Calculated properties

Compound  System  Method  Remark  X-ray absorption cross-section σ at O K-edge peak 1 of 3 [Mb]  σ$_{peak}$ (O K-edge, 2nd of 3 peaks) [Mb]  σ$_{peak}$ (O K-edge XAS, peak 3 of 3) [Mb]
low-density amorphous InGaZnO$_4$ (5.53 g/cm³)  O atom (of a hydroxyl; neighbours Ga at 1.95 Å (which has 4 O), Zn at 2.07 Å (5 O), Zn at 2.36 Å (5 O); H at 0.968 Å; 0.97 Å from the defect) at interstitial H (charge +1; as a hydroxyl; nearest metals Ga at 2.3 Å, Zn at 2.6 Å, Zn at 2.9 Å, Zn at 3.6 Å and Zn at 3.6 Å), spectrum broadened by 1 eV, photon energies calibrated using the experimental ZnO peak  r2SCAN with a full core hole  not checked against measurements; a learned potential made the glass; includes a lasting rearrangement of the glass  1.83  0.75  0.52